DFT results

When MgBa2S2I2 in I4/mmm is calculated with HSE06+BSE, the 589 nm refractive index with excitonic contributions included is 2.341.

Measurements on unstrained AgAlS2 (chalcopyrite, I-42d) find a refractive index of 2.3. We ran HSE06+BSE on silver aluminum disulfide in R-3m (uniaxial strain ε = -1.2% along [1-100]) and found that its 589 nm refractive index with excitonic contributions included is 2.913.

We ran G0W0+BSE on BeS in P42/mnm and found that its 589 nm refractive index with excitonic contributions included is 2.290.

We ran HSE06+BSE on Al3ScZn2O8 in R-3m (in the Zn2ScGa3O8 lattice) and found that its 589 nm refractive index with excitonic contributions included is 1.915.

We ran HSE06+BSE on MgZnO2 in P3m1 (+4.5% uniaxial strain along [0001], other dimensions held) and found that its 589 nm refractive index with excitonic contributions included is 2.005.

We ran HSE06+BSE on ZrGeO4 in I41/amd (-1% biaxial strain in the (001) plane) and found that its 589 nm refractive index with excitonic contributions included is 2.102.

When AgBS2 in I-42d is calculated with HSE06+BSE, the 589 nm refractive index with excitonic contributions included is 2.846.

Experimentally, unstrained TeO2 (amorphous) has a refractive index of 2.2 (at 589 nm). We ran HSE06+BSE on gamma-tellurium dioxide ([100] axis strained by -3.6%, remaining dimensions unchanged) and found that its 589 nm refractive index with excitonic contributions included is 2.452.

When Ga2Sr2O5 in C2/m is calculated with HSE06+BSE, the 589 nm refractive index with excitonic contributions included is 1.996.

We ran HSE06+BSE on AgPN2 in I-42d and found that its 589 nm refractive index with excitonic contributions included is 2.333.

We ran HSE06+BSE on HfSi2GeO8 in Cmm2 and found that its 589 nm refractive index with excitonic contributions included is 2.005.

We ran HSE06+BSE on ordered Sr1.5Ca0.5Si0.5Ge0.5O4 in C2 and found that its 589 nm refractive index with excitonic contributions included is 1.835.